Crystal; Case; Theory; Remark; Spin-spin contribution to the zero-field splitting D [MHz]; Absolute value of the rhombic ZFS parameter E (spin-spin part) [MHz]
4H-silicon carbide; Si vacancy paired with vanadium replacing Si, 4H, charge state -1, S = 1, Si(h) and Si(k) sites, approx. Cs symmetry; r²SCAN on HSE06 geometries; "such values missed their lab check; not corrected for spin contamination"; 2110; 183